DFT results

We ran GAM on SrPbCu4O6 (space group C2/m) (-4.5% strain applied along the [100] axis) and found that its energy relative to the unstrained cell is 15.13 meV/atom and its uniaxial stress, positive in tension is -7.609 GPa.
When C4H9N (space group P21/c) (shear strain of +2.25% between the [100] and [010] directions) is calculated with HSE06+D3, the energy relative to the unstrained cell is 0.092 meV/atom and the shear stress is 0.140 GPa.
When InPbSb (space group P63mc) (+1.5% (0001) biaxial strain) is calculated with r2SCAN, the energy relative to the unstrained cell is 2.767 meV/atom and the mean in-plane stress, positive in tension is 0.864 GPa.
When Sn3Si2 (space group R-3m) (-2% (0001) biaxial strain) is calculated with GFN1-xTB (tight binding), the energy relative to the unstrained cell is 6.178 meV/atom and the mean in-plane stress, positive in tension is -1.731 GPa.
We ran PET-OMat-S (machine-learned potential) on Y2FeC2 (space group C2/m) (+1.5% biaxial strain in the (001) plane) and found that its energy relative to the unstrained cell is 5.176 meV/atom and its mean in-plane stress, positive in tension is 3.387 GPa.
When Hg3Be2S5 (space group R3m) (-2% uniaxial strain along [0001]) is calculated with PET-OMat-S (machine-learned potential), the energy relative to the unstrained cell is 3.014 meV/atom and the uniaxial stress, positive in tension is -2.163 GPa.
When TlC4O2F2 (space group P-1) (+1.5% uniaxial strain along [010], other dimensions held) is calculated with r2SCAN, the energy relative to the unstrained cell is -0.053 meV/atom and the uniaxial stress, positive in tension is 0.477 GPa.
We ran r2SCAN on brookite TiO2 (shear strain of +2.25% between the [001] and [010] directions) and found that its energy relative to the unstrained cell is 1.672 meV/atom and its shear stress is 2.204 GPa.